First-principles data

When CdPbF₆ (#148) (under biaxial strain of +3% in the (0001) plane) is calculated with HSE06 hybrid DFT (remark: doubtful: it relaxed to a cell whose proportions differ from the given one's by over 8%), the volume per atom is 19 Å³/atom.

When Ta2Nb2CN (P3m1) (+2% biaxial strain in the (11-20) plane) is calculated with vdW-DF3-opt1, the volume per atom is 14 Å³/atom.